{"compound": "ordered CoGa₀.₅Al₀.₅", "space_group": "P4/mmm", "method": "r2SCAN with spin-orbit coupling in second variation", "orbital magnetic moment of the most magnetic atom (r2SCAN) [μB]": 0.022}